DFT results

MACE-MPA-0 (machine-learned potential) gives ordered MgS₀.₈Te₀.₂ [I4̄m2] (+2% biaxial strain in the (001) plane, other dimensions held) an energy relative to the unstrained cell of 6.351 meV/atom and a mean in-plane stress, positive in tension of 1.954 GPa. r²SCAN gives AlIn₂N₃ [P3̄m1] (+1.6% biaxial strain in the (0001) plane) an energy relative to the unstrained cell of 7.997 meV/atom and a mean in-plane stress, positive in tension of 7.286 GPa.